First-principles data

| Formula | Space group | Case | Theory | Remark | Isotropic component of the ¹⁷⁷Hf hyperfine tensor [MHz] | Dipolar ¹⁷⁷Hf hyperfine coupling constant T (A∥ = a_iso + 2T) [MHz] |
|---|---|---|---|---|---|---|
| monoclinic hafnium dioxide | - | Ca_Hf-C_O pair, charge -1, spin 1/2, on the O site with 3 Hf at a mean 2.08 Å, about C1 symmetry, nucleus: Hf with 6 O at 2.03 to 2.28 Å and 1 C at 2.22 Å, 2.22 Å from the atom with the most spin | DFT-HSE06 | the isotropic part lacks core polarization | -20.0 | 1.36 |
| hafnium zirconate | Pc | N_O-N_O pair, polar orthorhombic phase, Hf and Zr in alternate (001) planes, charge -1, spin 1/2, on the O site with 2 Hf and 1 Zr at a mean 2.11 Å and the O site with 2 Hf and 2 Zr at a mean 2.19 Å, about C1 symmetry, nucleus: Hf with 6 O at 2.04 to 2.25 Å and 1 N at 2.17 Å, 2.17 Å from the atom with the most spin | PBEsol on HSE06 geometries | this charge is never the stable one; the isotropic part lacks core polarization | -15.6 | -0.48 |